First-principles data

## orthorhombic BeGaAlO4 (space group Imma), H_i
r2SCAN results
binding energy of one added H atom: -3.44 eV
volume that one added H atom takes up: 3.5 Å³
change of the cell's net moment with one H atom added: 1 μB

## ThRh2In (space group P63/mmc)
r2SCAN results
energy of formation: -0.80 eV per atom

## trigonal KLa7Pt2Rh2Te6 (space group P-3m1)
r²SCAN+rVV10 results
density: 7.17 g/cm³
energy above competing phases: 50 meV/atom
cohesive energy: 5.34 eV/atom
states at Fermi level: 0.48 per eV per atom

## Na3Sc8Zr3S16 (space group R3m)
PBEsol results
energy of formation: -1.85 eV per atom

## rhombohedral tricalcium tungstate (Ca3WO6) (space group R3), gap: HSE06, wavelength: 589, thickness: 500
r²SCAN with independent particles and HSE06's gap, where absorption reaches 1 per μm results
remark: by direct transitions alone, 0.07 eV above the indirect gap
photon energy at which absorption reaches 1 per μm: 5.17 eV

## tetragonal diiron nickel tetraoxide (NiFe2O4) (space group I-42d)
r2SCAN results
energy of the cheapest swap of two unlike atoms: 0.11 eV

## Sc4GeTe4 (space group C2/m)
r²SCAN+rVV10 results
density: 5.30 g/cm³
energy above competing phases: 3 meV/atom
cohesive energy: 4.78 eV/atom
states at Fermi level: 0.09 per eV per atom

## TiVC2 (space group Fd-3m)
r2SCAN results
shear modulus: 218 GPa
Young's modulus: 524 GPa